Simulation summary

According to r2SCAN meta-GGA, ScHf₂NbN₄ in P2/m, No. 10 has an elastic modulus c44 of 198 GPa, an elastic modulus c55 of 196 GPa, an elastic modulus c66 of 163 GPa, an elastic modulus c15 of -47.5 GPa, an elastic modulus c25 of 44.0 GPa and an elastic modulus c35 of 1.7 GPa.

According to r²SCAN+rVV10, Sc₂ZrTe₄ in C2/m, No. 12 has a C_abs/V of a small sphere in water (400–700 nm) of 12 μm²/μm³ and a C_abs/V of a small sphere in water (700–1350 nm) of 7.6 μm²/μm³.

According to r2SCAN meta-GGA, Ag15P4S16Cl3 in I-43d has an enthalpy of formation of -0.33 eV per atom.

According to r²SCAN+rVV10, recoil-free γ-ray resonance absorption by neptunium-237 in PdNpI₆ in C2/m, No. 12 has an isomer shift (IS) at the Np site relative to NpAl₂ of 3 mm/s.

According to r²SCAN+rVV10, C₄H₁₄Br₄N₂Pb in P1̄, No. 2 has an effective mass mn* for electrons 2° away from [110] of 0.22 m_0 and a conduction-band effective mass along the [11̄0] axis of 0.79 m_0.

At the r²SCAN+U level, Sr₂AgPuO₆ in C2/m, No. 12 shows an O 2p electron count per atom (filled states) of 4.8 and a centroid of the occupied O 2p PDOS (E_VBM = 0) of -3.06 eV.

At the r2SCAN meta-GGA level, Ti₄FeRu₃ in Pmmm, No. 47 shows an average atomic basin volume of titanium from Bader analysis of 9.3 Å3, an average atomic basin volume of iron from Bader analysis of 16.1 Å3 and an average atomic basin volume of ruthenium from Bader analysis of 19.8 Å3.

According to r²SCAN+SOC, C₂₂H₁₅ClN₂ in P1̄, No. 2 has a spin-orbit-induced spin splitting in the valence band of 0.00 meV, a valence-band spin-splitting strength αv of 0.00 eV Å, a conduction-band spin splitting Δc of 0.00 meV and a CB spin-splitting coefficient α of 0.00 eV Å.

At the HSE06 hybrid DFT level, Sr₂SnSi₂ in Cmmm, No. 65 shows a theoretical band gap of 0.00 eV.

According to HSE06 hybrid DFT, NaGd(SO₄)₂·H₂O in P3₂21, No. 154 has a theoretical direct band gap of 7.77 eV.

At the r²SCAN+rVV10 level, Pb₃Sn₄S₈ in C2/m, No. 12 shows an average atomic basin volume of lead from Bader analysis of 24.4 Å3, an average atomic basin volume of tin from Bader analysis of 21.2 Å3 and an average atomic basin volume of sulfur from Bader analysis of 28.7 Å3.

At the r²SCAN+rVV10 level, KMgAsO₄·6H₂O in Pmn2₁, No. 31 shows a hole effective mass along the a axis of 19 m_0, a b-axis hole effective mass of 26 m_0 and a hole effective mass along the c axis of 49 m_0.